Formula & Symmetry & System & Functional & Remark & Result \\
\hline
hexagonal ZrCuAl & P-6m2 & neutral B interstitial defect (Bᵢ), 36-atom cell & r2SCAN meta-GGA & - & density of states N(E) averaged over approximately E_F ± 0.4 eV 0.505 states/eV per atom \\
RuNiCu2Al4 & Amm2 & neutral Ni-on-Ru antisite, 32-atom cell & HISS & - & density of states N(E) averaged over approximately E_F ± 0.4 eV 0.235 states/eV per atom \\
orthorhombic Cd₃Zn₂SeTe₄ & Imm2 & - & Stillinger-Weber (force field) & - & compression modulus 49 GPa \\
Hf3TaSe4Te4 & Cm & sheet, 1 layer & r2SCAN+D3(BJ) & - & ⟨d_NN⟩ 2.704 Å; vertical height h between the lowest and highest atoms 3.676 Å; unit-cell edge length a 3.782 Å; b 13.12 Å \\
rhombohedral CaZn₂TeO₆ & R3 & - & r2SCAN meta-GGA & - & average volume per atom 11.8 Å³/atom \\
monoclinic YScGe₄ & P2/c & - & DFT (PBEsol) & doubtful: the cell and its end members may not have kept one structure & mixing energy relative to YGe₂ and ScGe₂ in the I41/amd structure 16.34 meV/atom \\
monoclinic YLuBiSbO₈ & C2 & - & r2SCAN meta-GGA & - & effective mass of electrons 0.42 m_0 \\
tetragonal Mo₂RhNi & I4/mmm & - & DFT (PBEsol) & - & average volume per atom 13.6 Å³/atom \\
monoclinic Ti₂Mn₃Te₄ & Cm & - & MACE-MPA-0 (machine-learned potential) & - & v_t (polycrystal) 1.874 km s⁻¹; Debye temperature (elastic) 222.3 K \\
orthorhombic In₅AlP₄Sb₂ & Pmm2 & neutral Al-on-Sb antisite defect (Al_{Sb}), 24-atom cell, from the pure elements & HSE06 hybrid DFT & doubtful: it includes the strain energy of another functional's geometry & formation enthalpy 2.29 eV \\
monoclinic Mo₂VSe₆ & Cm & neutral missing Se atom (Va_{Se}) (site 5 of 6), 27-atom cell & rVV10 & - & density of states N(E) averaged over approximately E_F ± 0.4 eV 0.399 states/eV per atom; total spin moment m_s of the cell 0.000 μB; max. atomic spin moment m_s 0.000 μB \\
tetragonal Ta₅Ru(110) surface & P4/mmm & 9.1 Å film & MS-PBEl & - & density of states N(E) averaged over approximately E_F ± 0.2 eV 1.068 states/eV per atom \\
orthorhombic LaBrI₂ & Cmcm & - & rVV10 & - & calculated electronic band gap 2.12 eV \\
MoNi2Si3 & Pmc21 & neutral Ni vacancy (next to 3 Mo, 2 Ni and 5 Si), 24-atom cell, from the pure elements & AM05 & doubtful: it includes the strain energy of another functional's geometry & formation enthalpy 2.24 eV \\
Au7AgIn6Sn2 & Pmm2 & - & r2SCAN meta-GGA & - & density of states N(E) averaged over approximately E_F ± 0.4 eV 0.315 states/eV per atom \\
monoclinic Ba₄GeTeI₂ & P2/m & - & SCAN & doubtful: it includes the strain energy of another functional's geometry & E_f -1.60 eV per atom \\
rhombohedral LaAuCu₂(11-20) surface & R3m & 8.6 Å film & r2SCAN+rVV10 & - & work function Φ 3.71 eV \\
monoclinic Ti₂PtNiGe₂ & Pm & neutral missing Pt atom (v_{Pt}) (site 2 of 4), 48-atom cell, from the pure elements & DFT (PBEsol) & - & formation enthalpy 2.76 eV \\
Li2B2SeS3 & C2 & - & HSE06 hybrid DFT & - & effective mass of electrons 0.40 m_0 \\
monoclinic Cd₅ZnS₆ & Pm & Al substituting for Cd (Al_{Cd}) (site 1 of 5), 1 in 20 & SevenNet-0 (machine-learned potential) & - & substitutional energy -1.23 eV \\
monoclinic BiBO₃ & P2₁/c & Hf substituting for Bi (Hf_{Bi}), 1 in 8 & r2SCAN meta-GGA & - & total spin moment m_s of the cell 1 μB; max. atomic spin moment m_s 0.210 μB \\
tetragonal ScTaAu₈ & P4/m & - & HSE06 hybrid DFT & - & E_f -0.30 eV per atom \\
tetragonal Ru₂InSn & P4/mmm & neutral Ru-on-In antisite defect (Ru_{In}), 32-atom cell, from the pure elements & PET-OMat-S (machine-learned potential) & - & formation enthalpy 1.33 eV \\
monoclinic RbGeF₂Cl(010) surface & P2₁/m & 9.0 Å film & HISS & doubtful: it includes the strain energy of another functional's geometry & surface energy σ 0.12 J m-2 \\
tetragonal SrScSb(100) surface & P4/nmm & 11.3 Å film & r2SCAN meta-GGA & - & ⟨d_NN⟩ 3.130 Å; film thickness measured between the outermost atomic centers 9.585 Å; minimum distance between any two atoms 2.891 Å \\
hexagonal Mo₂Ga₂C & P6₃/mmc & As substituting for Ga (As_{Ga}), 1 in 16 & optPBE-vdW & - & density of states N(E) averaged over approximately E_F ± 0.4 eV 0.429 states/eV per atom \\
trigonal Sc₃CuZn₃Si₂ & P31m & neutral Zn-on-Si antisite defect (Zn_{Si}), 27-atom cell, from the pure elements & r2SCAN meta-GGA & - & formation enthalpy 1.02 eV \\
MgNi₂Ga & - & (110)-oriented film, about 8 Å thick, with Al for the outermost Ga & DFT (PBEsol) & - & work function Φ 4.33 eV \\
monoclinic Sn₄PtS₃Se₇ & Cm & 2D sheet, 1 layer & HISS & doubtful & effective mass of electrons 0.41 m_0 \\
triclinic Cd₃Zn₅Te₈ & P1 & - & r2SCAN meta-GGA & - & unit-cell edge length a 4.430 Å; b 9.947 Å; c-axis lattice parameter 11.76 Å \\
rhombohedral CuGeAsSe(11-20) surface & R3m & 3.9 Å film & DFT (PBEsol) & - & calculated electronic band gap 0.92 eV \\
CaAu2AgZn2 & P-3m1 & Ga substituting for Zn, 1 in 12 & DFT (PBEsol) & - & substitutional energy -0.32 eV \\